When AgCa3 in Pnma is calculated with r2SCAN, the average partial charge on calcium by Bader partitioning is 1.01 e and the average partial charge on silver by Bader partitioning is -3.04 e. We ran r2SCAN on La2CoAl8 in P4/mmm and found that its imaginary part of the dielectric constant due to interband transitions at 3 eV is 18 and its imaginary part of the dielectric constant due to interband transitions at 5 eV is 7.2.